Calculated properties

| formula | space group | functional | result |
|---|---|---|---|
| C₅H₄N₄S | Ibam, #72 | r²SCAN+rVV10 | electron density of states mass 3.1 m_e; effective density of conduction states at 300 K 1.4e+20 per cm³; distance to the next conduction band 0.27 eV; hole mass 15 m_e; hole density of states mass 12 m_e; effective density of valence states at 300 K 1e+21 per cm³ |
| aluminogermanate sodalite Al₃Na₄Ge₃O₁₂I | - | r2SCAN | electron density of states mass 0.45 m_e; effective density of conduction states at 300 K 7.5e+18 per cm³; distance to the next conduction band 1.61 eV; hole density of states mass 41 m_e; effective density of valence states at 300 K 6.6e+21 per cm³; distance to the next valence band 0.00 eV |
| CuNaRbBr₄ | P-1, #2 | r²SCAN+rVV10 | electron density of states mass 6.9 m_e; effective density of conduction states at 300 K 4.6e+20 per cm³; distance to the next conduction band of its spin 0.00 eV; hole mass 11 m_e; hole density of states mass 8.4 m_e; effective density of valence states at 300 K 6.1e+20 per cm³ |
| HfHo₂Cs₂S₆ | C2/m, #12 | r²SCAN+rVV10 | electron density of states mass 0.79 m_e; effective density of conduction states at 300 K 1.8e+19 per cm³; distance to the next conduction band 0.48 eV; hole mass 0.85 m_e; hole density of states mass 2.1 m_e; effective density of valence states at 300 K 7.4e+19 per cm³ |
| C₂₄H₃₀B₂N₂O₂ | P-1, #2 | r²SCAN+rVV10 | electron density of states mass 5.6 m_e; effective density of conduction states at 300 K 3.3e+20 per cm³; distance to the next conduction band 0.74 eV; hole mass 23 m_e; hole density of states mass 12 m_e; effective density of valence states at 300 K 9.9e+20 per cm³ |
| Zn₂K₄Fr₂O₅ | C2/m, #12 | r2SCAN | electron density of states mass 0.38 m_e; effective density of conduction states at 300 K 5.8e+18 per cm³; distance to the next conduction band 1.92 eV; hole mass 32 m_e; hole density of states mass 21 m_e; effective density of valence states at 300 K 2.5e+21 per cm³ |
| Mg4Te3S | Pmm2 | r²SCAN+rVV10 | electron density of states mass 0.28 m_e; effective density of conduction states at 300 K 3.8e+18 per cm³; distance to the next conduction band 0.89 eV; hole mass 0.66 m_e; hole density of states mass 1.1 m_e; effective density of valence states at 300 K 2.9e+19 per cm³ |
| CrMg₂BaN₄ | Pmn2₁, #31 | r2SCAN | electron density of states mass 7.6 m_e; effective density of conduction states at 300 K 5.3e+20 per cm³; distance to the next conduction band 0.00 eV; hole mass 1.6 m_e; hole density of states mass 2.1 m_e; effective density of valence states at 300 K 7.9e+19 per cm³ |
| Na3In(PO4)2 | C2/m | r2SCAN | electron density of states mass 0.54 m_e; effective density of conduction states at 300 K 9.8e+18 per cm³; distance to the next conduction band 3.02 eV; hole mass 2.3 m_e; hole density of states mass 2.4 m_e; effective density of valence states at 300 K 9.4e+19 per cm³ |
| AmRhSr₃O₆ | R-3c, #167 | r2SCAN | electron density of states mass 27 m_e; effective density of conduction states at 300 K 3.5e+21 per cm³; distance to the next conduction band of its spin 0.86 eV; hole density of states mass 26 m_e; effective density of valence states at 300 K 3.2e+21 per cm³; distance to the next valence band of its spin 0.00 eV |
| PtBa₃Se₂ | Immm, #71 | r²SCAN+rVV10 | electron density of states mass 1.4 m_e; effective density of conduction states at 300 K 3.9e+19 per cm³; distance to the next conduction band 0.29 eV; hole mass 0.99 m_e; hole density of states mass 4.3 m_e; effective density of valence states at 300 K 2.2e+20 per cm³ |
| AcMg3P3 | R-3 | r²SCAN+rVV10 | electron density of states mass 2.4 m_e; effective density of conduction states at 300 K 9.1e+19 per cm³; distance to the next conduction band 0.45 eV; hole mass 0.72 m_e; hole density of states mass 0.86 m_e; effective density of valence states at 300 K 2e+19 per cm³ |